Computed values

| formula | space group | case | functional | remark | result |
|---|---|---|---|---|---|
| TaSi2 | P6222 | dissolved Ni, rich limits set by the pure elements or spontaneous vacancies, ignoring other compounds | DFT (r2SCAN) | this method missed its lab check; this route is in doubt | equilibrium activation energy Q for diffusion via Ta vacancies in the Ta-rich limit, measured from its lowest-energy site 11.22 eV; equilibrium activation energy Q for diffusion via Ta vacancies in the Si-rich limit, measured from its lowest-energy site 7.77 eV |
| Ta<sub>4</sub>N<sub>3</sub> | #139 | W in solid solution, ordered alloy, μ at each rich limit fixed by the pure element or where vacancies form spontaneously, secondary phases not included | DFT (r2SCAN) | this method missed its lab check; this route is in doubt | equilibrium activation energy Q for diffusion via Ta vacancies in the Ta-rich limit, measured from its lowest-energy site 4.29 eV; equilibrium activation energy Q for diffusion via Ta vacancies in the N-rich limit, measured from its lowest-energy site 4.00 eV |